LAK on r2SCAN geometries gives the O atom (of those within 4 Å) whose 1s level changes most at interstitial H (charge -1) in amorphous InGaZnO4 (remark: such values missed their lab check; a learned potential made the glass; some sites aren't minima in HSE06; some sites include a lasting rearrangement of the glass; most sites probably have a lower form) a size of the quadrupole coupling C_Q of ¹⁷O (mean over the 8 sites where it's bonded to 2 In and 1 Ga) of 4.30 MHz, a size of the quadrupole coupling C_Q of ¹⁷O (mean over the 5 sites where it's bonded to 2 In, 1 Ga and 1 Zn) of 3.16 MHz, a size of the quadrupole coupling C_Q of ¹⁷O (mean over the 3 sites where it's bonded to 3 In) of 4.82 MHz, a size of the quadrupole coupling C_Q of ¹⁷O (mean over the 3 sites where it's bonded to 1 In and 2 Ga) of 4.59 MHz, a size of the quadrupole coupling C_Q of ¹⁷O (mean over the 4 sites where it's bonded to 1 In, 1 Ga and 1 Zn) of 3.89 MHz and a size of the quadrupole coupling C_Q of ¹⁷O (mean over the 16 sites where it's bonded to 1 In, 1 Ga and 2 Zn) of 2.36 MHz.
transition-state theory on ωB97M-V//r2SCAN+rVV10 predicts that MoO2Cl2 adsorbed on a full inhibitor layer of (dimethylamino)trimethylsilane (bound by SiMe3(NMe2) + H* → SiC3H9* + C2H7N; 2.7 per nm²), less one molecule per cell, on a-MoO3 surface (4.1 OH nm⁻²) representing the native oxide of molybdenum (1.46 nm² cell) (remark: not checked against measurements; one patch of a glass that a learned potential made; with estimated vibrations) has a Arrhenius activation energy of molecular desorption (400 °C) of 0.93 eV, a log10 of the rate constant of molecular desorption in s⁻¹ (250 °C) of 9.1, a log10 of the rate constant of molecular desorption in s⁻¹ (400 °C) of 11.1 and a log10 of the rate constant of molecular desorption in s⁻¹ (550 °C) of 12.4.
PBEsol on r2SCAN geometries gives the coherent twin boundary on (112) in Nb (space group Im-3m) (after sliding sideways from the ideal structure, under 3% tensile strain along the plane's normal, counting the work against that constant stress) (remark: not checked against measurements) a fault energy of 249 mJ/m².
LAK + Boltzmann transport with a constant mean free path predicts that ScCuSi (space group Pnma) (r2SCAN structure, axes b < a < c) (remark: not checked against measurements) has a transverse orbital magnetoresistance Δρ/ρ (averaged over three axes, with field times mean free path at 100 T nm) of 2.7 %, a transverse orbital magnetoresistance Δρ/ρ (averaged over three axes, with field times mean free path at 1000 T nm) of 62 %, a longitudinal orbital magnetoresistance Δρ/ρ (averaged over three axes, with field times mean free path at 100 T nm) of 0.78 % and a longitudinal orbital magnetoresistance Δρ/ρ (averaged over three axes, with field times mean free path at 1000 T nm) of 10 %.
HSE06-D3(BJ)//r2SCAN+rVV10 gives the ligand transfer F* + AlCl(CH3)2 → CH3* + AlFCl(CH3), which hands CH3 to a top Al atom (originally bonded to 5 F) on α-AlF3(01-12) at its fivefold site (1.92 nm² cell) (remark: not checked against measurements) an adsorption energy before reaction (negative if bound) of -2.12 eV, a reaction energy (from the separated reactants to the separated products) of 0.89 eV, a reaction energy (from the separated reactants to the adsorbed products, before desorption) of -1.80 eV and a desorption energy of the gaseous product of 2.69 eV.
r2SCAN+rVV10//rev-vdW-DF2 gives Mo(PF3)5 adsorbed on the Si-terminated (112) surface of tetragonal MoSi2 (remark: the same calculation in rev-vdW-DF2 missed its lab check) a formation energy (against Mo(s), HF(g), PH3(g) and H2(g)) of -11.53 eV.
PBE0-D3(BJ) gives gaseous SiH3(OPh) a dipole moment of 0.59 D, a HOMO energy of -6.73 eV, a computed HOMO-LUMO gap of 6.35 eV, a zero-point energy of 316.4 kJ/mol, a standard entropy at 298 K of 362 J/(mol K) and a harmonic wavenumber of the strongest infrared band of 960 cm-1.
r2SCAN+rVV10 with HSE06 band edges predicts that a Ru dopant on an In site in zinc-blende indium(III) phosphide (space group F-43m) (in the growth that favours it most, with chemical potentials relative to the elements of -0.78 eV for Ru and -0.05 eV for In) (remark: the defect may not keep this charge in a larger cell; not checked against measurements) has a formation energy with Fermi level at valence band top (charge -2) of 5.89 eV.
HSE predicts that a Sb dopant on a Zr site in m-zirconium oxide (in its lowest form at each charge) (remark: not checked against measurements) has a relaxation volume (charge -1, Fermi level at the valence band top) of 9.5 Å³, a relaxation volume (charge -1, Fermi level at the conduction band bottom) of 10.0 Å³, a slope of the formation energy with tensile biaxial strain in the (001) plane (charge -1, Fermi level at the valence band top) of -171 meV/% and a slope of the formation energy with tensile strain under uniaxial stress along [100] (charge -1, Fermi level at the valence band top) of -89 meV/%.
ωB97M-V/SMD//B3LYP-D4 gives the cleavage of the Si–N bond by HF in water for the Si(NH2)3-N(CH3)2 cluster model of SiCN (3 further explicit waters, etchant at 1 mol/L, associative path) (remark: this method missed its lab check; ωB97M-V's Si-N barriers are far below those from measured etch rates) a Gibbs energy barrier at 25 °C (largest rise from the reactants or any minimum reached first) of 23.4 kJ/mol and a log10 of the Eyring rate per bond in s⁻¹ (25 °C, 1 mol/L of etchant) of 8.7.
r²SCAN gives an O atom (bonded to 1 In and 2 Zn; 2.73 Å from the defect) at interstitial H (charge -1; as H on metal; nearest metals Ga at 1.6 Å, Zn at 2.1 Å, Ga at 2.6 Å, Zn at 2.7 Å and Ga at 3.1 Å) in amorphous In-Ga-Zn oxide (In:Ga:Zn = 1:1:2) (remark: such values missed their lab check; a learned potential made the glass; usually not the lowest form at this charge) a quadrupole coupling C_Q of ¹⁷O of 5.18 MHz and a field-gradient asymmetry η of 0.77.
ωB97M-V//ωB97X-D3(BJ) predicts that gaseous Mo(CO)5(PH3) (name: pentacarbonyl(phosphine)molybdenum) (remark: not checked against measurements; far from the other functionals) has an adiabatic ionization energy of 7.48 eV.
ωB97M-V with measured sublimation enthalpies and rev-vdW-DF2's formation energy of the solid predicts that the reaction TiBr4(g) + Si3H8(g) → TiSi(s) + 2 SiBr2(g) + 4 H2(g) (remark: this method missed its lab check) has a reaction enthalpy at 298 K of 1.40 eV.
optB88-vdW//rev-vdW-DF2 predicts that the reaction NiCp(NO)(g) + 2 SiH3CH3(g) → NiSi2(s) + 1/3 CpH(g) + 2/3 C2H2(g) + HCN(g) + CO(g) + 10/3 H2(g) + 2 CH3(g) (remark: this method missed its lab check, putting depositions too far uphill) has an electronic reaction energy of 4.77 eV, a reaction free energy with each gas at 1 bar (200 °C) of 0.72 eV, a reaction free energy with each gas at 1 bar (300 °C) of 0.00 eV and a reaction free energy with each gas at 1 bar (400 °C) of -0.74 eV.
r2SCAN with half a core hole predicts that an O atom (of a hydroxyl; neighbours In at 2.23 Å (which has 6 O), In at 2.28 Å (6 O), In at 2.38 Å (6 O), In at 2.58 Å (6 O); H at 0.970 Å; 0.97 Å from the defect) at interstitial H (charge +1; as a hydroxyl; nearest metals In at 2.5 Å, In at 2.5 Å, In at 2.6 Å, In at 2.7 Å and In at 2.8 Å) in amorphous In2O3 (1 eV broadening, energy scale calibrated to ZnO's measured peak) (remark: not checked against measurements; a learned potential made the glass) has a peak cross-section of the O K-edge absorption (1st of 2 peaks) of 0.92 Mb and a peak cross-section of the O K-edge absorption (2nd of 2 peaks) of 1.47 Mb.
ωB97M-V/C-PCM//B3LYP-D4 gives the Ge–H bond-breaking reaction between NH3 and the GeH(GeH3)2–H cluster model of Ge in water (3 further explicit waters, etchant at 1 mol/L, direct path with no adduct) (remark: this method missed its lab check; ωB97M-V's barriers for Ge and SiGe are far above those from measured etch rates) a Gibbs energy barrier at 25 °C (largest rise from the reactants or any minimum reached first) of 192.3 kJ/mol and a log10 of the Eyring rate per bond in s⁻¹ (25 °C, 1 mol/L of etchant) of -20.9.